DFT results

[PBEsol on HSE06 geometries] m-zirconium oxide, complex of substitutional Ti on the Zr site and substitutional Sc on the Zr site, charge 0, spin 1/2, about C1 symmetry, nucleus: Zr with 7 O at 2.04 to 2.26 Å, 2.18 Å from the atom with the most spin (remark: a lower, rearranged state exists; the isotropic part is numerically unsure by about 3 MHz; the isotropic part lacks core polarization): ⁹¹Zr Fermi contact term A_iso = 7.98 MHz